Simulation summary

| Formula | Space group | System | Functional | Remark | Result |
|---|---|---|---|---|---|
| AlAg5 | P4/mmm, tetragonal | neutral silver vacancy defect (Vac_Ag) (site 3 of 3), 24-atom host supercell, Ag-rich regime | PBEsol | - | defect formation energy 1.02 eV |
| CrW2TaN4 | P1, triclinic | - | PBEsol | - | lattice constant a 2.848 Å; lattice constant b 4.968 Å; lattice constant c 6.267 Å |
| Fe2BiScO6 | Amm2, orthorhombic | - | PBEsol | not the ground state | theoretical widest gap near the Fermi level 0.489 eV; theoretical gap between filled and empty levels 0.489 eV |
| (100) LaSe2 surface | Immm, orthorhombic | 8.6-Å-thick slab | LDA | - | ionization potential 4.83 eV |